DFT results

rev-vdW-DF2//r2SCAN+rVV10 run on Ru(0001) (one adatom), reaction Ru* + Hhfac(g) → Ru(hfac)* + 0.5 H2(g) at the added Ru atom (originally bonded to 3 Ru), 1.57 nm² supercell (remark: not checked against measurements; its electronic state is in doubt) finished: energy of reaction for ligand uptake = -1.68 eV
rev-vdW-DF2//r2SCAN+rVV10 run on bare α-Al2O3(0001), reaction AlCl3* + PMe3(g) → AlCl3(PMe3)* at a top Al atom (originally bonded to 3 O), 1.37 nm² cell (remark: not checked against measurements; a state may be metastable) finished: energy of reaction for ligand uptake = 1.09 eV
HSE06-D3(BJ)//r2SCAN+rVV10 run on InF3(01-12), reaction InCl* + F* + SiCl4(g) → InCl2* + SiFCl3(g) at a top In atom (originally bonded to 6 F), 1.17 nm² cell (remark: not checked against measurements; a state may be metastable) finished: energy of reaction for ligand uptake = -0.52 eV
rev-vdW-DF2//r2SCAN+rVV10 run on bare bixbyite In2O3(111), reaction In* + Htfac(g) → In(tfac)* + H* (on O) (tfac = trifluoroacetylacetonate) at a top In atom (originally bonded to 5 O), 1.78 nm² cell (remark: not checked against measurements; a state may be metastable) finished: energy of reaction for ligand uptake = -1.60 eV
RPBE//r2SCAN+rVV10 run on (111) facet of BaF2, reaction Ba* + F* + Hacac(g) → Ba(acac)* + HF(g) at a top Ba atom (originally bonded to 7 F), 1.48 nm² supercell (remark: not checked against measurements) finished: energy of reaction for ligand uptake = 1.04 eV
rev-vdW-DF2//r2SCAN+rVV10 run on fluorinated (-111) facet of m-HfO2 carrying 18.3 F per square nanometre, reaction Hf(OCH3)2* + F* + CH3OH(g) → Hf(OCH3)3* + HF(g) at a top Hf atom (originally bonded to already come out onto the surface, 6.3 Å from its site, and has 6 F), 1.31 nm² cell of a rebuilt version of the surface (remark: not checked against measurements; includes a rearrangement of the surface; the surface has many rebuilt forms, and lower ones may exist; the surface is metastable, as it has a lower form) finished: energy of reaction for ligand uptake = 0.18 eV
rev-vdW-DF2//r2SCAN+rVV10 run on (111) facet of CaF2, reaction Ca* + F* + CH4(g) → Ca(CH3)* + HF(g) at a top Ca atom (originally bonded to 7 F), 1.52 nm² supercell (remark: not checked against measurements) finished: energy of reaction for ligand uptake = 3.15 eV
rev-vdW-DF2//r2SCAN+rVV10 run on (-111) surface of β-ZrF4, reaction ZrCl3* + F* + HCl(g) → ZrCl4* + HF(g) at a top Zr atom (originally bonded to 6 F), 1.80 nm² supercell (remark: not checked against measurements; a state may be metastable) finished: energy of reaction for ligand uptake = 0.82 eV
r2SCAN+rVV10 run on NiCl2(10-14), reaction Ni* + Cl* + HBr(g) → NiBr* + HCl(g) at a top Ni atom (originally bonded to 5 Cl), 1.44 nm² cell (remark: not checked against measurements) finished: energy of reaction for ligand uptake = -0.14 eV
RPBE//r2SCAN+rVV10 run on HfF4(100), reaction Hf(OCH3)* + F* + Si(CH3)3(OCH3)(g) → Hf(OCH3)2* + SiF(CH3)3(g) at a top Hf atom (originally bonded to 6 F), 1.52 nm² cell (remark: not checked against measurements; a state may be metastable) finished: energy of reaction for ligand uptake = -0.08 eV
HSE06-D3(BJ)//r2SCAN+rVV10 run on clean (10-10)-oriented slab of wurtzite ZnO, reaction ZnCl2(CO)* + CO(g) → ZnCl2(CO)2* at a top Zn atom (originally bonded to 3 O), 1.34 nm² supercell (remark: not checked against measurements; a state may be metastable) finished: energy of reaction for ligand uptake = -0.23 eV
r2SCAN+rVV10 run on fluorinated β-Ga2O3(010) with 11.6×10¹⁴ F/cm², reaction Ga(acac)* + F* + Sn(acac)2(g) → Ga(acac)2* + SnF(acac)(g) at a top Ga atom (originally bonded to 3 F and 2 O), 1.37 nm² supercell (remark: not checked against measurements; a state may be metastable; the surface is metastable, as it has a lower form) finished: energy of reaction for ligand uptake = -0.48 eV
rev-vdW-DF2//r2SCAN+rVV10 run on a-HfO2 with 6.7 F/nm², reaction Hf(PMe3)* + PMe3(g) → Hf(PMe3)2* at a top Hf atom (originally bonded to 5 F and 1 O), 1.19 nm² supercell (remark: not checked against measurements; a state may be metastable; crowded by its periodic images; one patch of a glass that a learned potential made; the surface is metastable, as it has a lower form) finished: energy of reaction for ligand uptake = -0.36 eV
HSE06-D3(BJ)//r2SCAN+rVV10 run on (100) facet of HfF4, reaction Hf(CF3COO)* + F* + CF3COOH(g) → Hf(CF3COO)2* + HF(g) at a top Hf atom (originally bonded to 6 F), 1.52 nm² supercell (remark: not checked against measurements) finished: energy of reaction for ligand uptake = -0.40 eV
HSE06-D3(BJ)//r2SCAN+rVV10 run on F-covered bixbyite Y2O3(111) with 3.1 F atoms per nm², reaction YCl2* + F* + SiCl4(g) → YCl3* + SiFCl3(g) at a top Y atom (originally bonded to 3 O and 3 F), 1.94 nm² supercell (remark: not checked against measurements; a state may be metastable) finished: energy of reaction for ligand uptake = -0.50 eV
HSE06-D3(BJ)//r2SCAN+rVV10 run on (10-14) facet of MgCl2, reaction Mg(Me2amd)* + Cl* + H(Me2amd)(g) → Mg(Me2amd)2* + HCl(g) (Me2amd = N,N'-dimethylacetamidinate) at a top Mg atom (originally bonded to 5 Cl), 1.56 nm² supercell (remark: not checked against measurements) finished: energy of reaction for ligand uptake = 0.53 eV
RPBE//r2SCAN+rVV10 run on amorphous-state AlOF, reaction Al(py)* + pyridine(g) → Al(py)2* (py = pyridine) at a top Al atom (originally bonded to 4 F and 2 O), 1.39 nm² cell of a rebuilt version of the surface (remark: not checked against measurements; a state may be metastable; crowded by its periodic images; one site of one small amorphous model) finished: energy of reaction for ligand uptake = 0.59 eV
rev-vdW-DF2//r2SCAN+rVV10 run on α-AlF3(11-20), reaction Al* + F* + H2(g) → AlH* + HF(g) at a top Al atom (originally bonded to 5 F), 1.39 nm² cell (remark: not checked against measurements) finished: energy of reaction for ligand uptake = 1.63 eV
rev-vdW-DF2//r2SCAN+rVV10 run on (001) facet of SnF4, reaction Sn(acac)* + F* + Sn(acac)2(g) → Sn(acac)2* + SnF(acac)(g) at a top Sn atom (originally bonded to 6 F), 1.65 nm² supercell (remark: not checked against measurements) finished: energy of reaction for ligand uptake = -0.46 eV
r2SCAN+rVV10 run on β-Si3N4(0001) surface terminated with 6.0 F and 6.0 NH per nm², reaction Si* + F* + HI(g) → SiI* + HF(g) at a top Si atom (originally bonded to 3 N and 1 F), 1.50 nm² supercell (remark: not checked against measurements) finished: energy of reaction for ligand uptake = 0.89 eV
rev-vdW-DF2//r2SCAN+rVV10 run on LiF(100), reaction Li* + F* + CH3OH(g) → Li(OCH3)* + HF(g) at a top Li atom (originally bonded to 5 F), 1.18 nm² cell (remark: not checked against measurements) finished: energy of reaction for ligand uptake = 1.02 eV
ωB97M-V//r2SCAN+rVV10 run on fluorinated monoclinic ZrO2(-111), with 18.0 F per nm², reaction Zr* + F* + SiBr4(g) → ZrBr* + SiFBr3(g) at a top Zr atom (originally bonded to already come out onto the surface, 6.4 Å from its site, and has 6 F), in a rebuilt form of the surface, 1.33 nm² cell (remark: not checked against measurements; a state may be metastable; the surface has many rebuilt forms, and lower ones may exist; the surface is metastable, as it has a lower form) finished: energy of reaction for ligand uptake = -0.31 eV
r2SCAN+rVV10 run on ScF3(100) at its fivefold site, reaction Sc* + CO(g) → Sc(CO)* at a top Sc atom (originally bonded to 5 F), 1.62 nm² cell (remark: not checked against measurements) finished: energy of reaction for ligand uptake = -0.69 eV
HSE06-D3(BJ)//r2SCAN+rVV10 run on (0001) facet of LaF3, reaction La(Me2amd)2* + F* + H(Me2amd)(g) → La(Me2amd)3* + HF(g) (Me2amd = N,N'-dimethylacetamidinate) at a top La atom (originally bonded to 9 F), 1.33 nm² supercell (remark: not checked against measurements; a state may be metastable; crowded by its periodic images) finished: energy of reaction for ligand uptake = 1.98 eV
r2SCAN+rVV10 run on bare anatase TiO2(101) surface, reaction Ti* + HCOOH(g) → Ti(HCOO)* + H* (on O) at a top Ti atom (originally bonded to 5 O), 1.55 nm² supercell (remark: not checked against measurements) finished: energy of reaction for ligand uptake = -1.42 eV
RPBE//r2SCAN+rVV10 run on amorphous-state GaF3, reaction Ga(CH3)2* + F* + Al(CH3)3(g) → Ga(CH3)3* + AlF(CH3)2(g) at a top Ga atom (originally bonded to 5 F), 1.39 nm² supercell (remark: not checked against measurements; a state may be metastable; one site of one small amorphous model) finished: energy of reaction for ligand uptake = -1.18 eV
r2SCAN+rVV10 run on (111) facet of SrF2, reaction Sr* + F* + Al(CH3)3(g) → Sr(CH3)* + AlF(CH3)2(g) at a top Sr atom (originally bonded to 7 F), 1.29 nm² supercell (remark: not checked against measurements) finished: energy of reaction for ligand uptake = 1.04 eV
rev-vdW-DF2//r2SCAN+rVV10 run on (001) facet of CuCl2, reaction Cu* + NH3(g) → Cu(NH3)* at a top Cu atom (originally bonded to 4 Cl), 1.67 nm² supercell (remark: not checked against measurements; a lower magnetic state may exist; its electronic state is in doubt) finished: energy of reaction for ligand uptake = -0.17 eV
r2SCAN+rVV10 run on (110)-oriented rutile SnO2 with a bare surface, reaction Sn(CF3COO)* + CF3COOH(g) → Sn(CF3COO)2* + H* (on O) at a top Sn atom (originally bonded to 5 O), 1.29 nm² supercell (remark: not checked against measurements; a state may be metastable; sensitive to the slab's thickness) finished: energy of reaction for ligand uptake = -0.90 eV
rev-vdW-DF2//r2SCAN+rVV10 run on Co(0001) (one adatom), reaction Co* + Htfac(g) → Co(tfac)* + 0.5 H2(g) (tfac = trifluoroacetylacetonate) at the added Co atom (originally bonded to 3 Co), 1.31 nm² supercell (remark: not checked against measurements) finished: energy of reaction for ligand uptake = -1.14 eV
r2SCAN+rVV10 run on Mo(110) with an adatom, reaction Mo(CO)3* + CO(g) → Mo(CO)4* at the added Mo atom (originally bonded to 4 Mo), 1.75 nm² cell (remark: not checked against measurements; a state may be metastable; a structure isn't fully relaxed) finished: energy of reaction for ligand uptake = -1.54 eV
r2SCAN+rVV10 run on Rh(111) with an adatom, reaction Rh* + Hhfac(g) → Rh(hfac)* + 0.5 H2(g) at the added Rh atom (originally bonded to 3 Rh), 1.55 nm² cell (remark: not checked against measurements; r2SCAN+rVV10's magnetism here may be an artefact) finished: energy of reaction for ligand uptake = -2.08 eV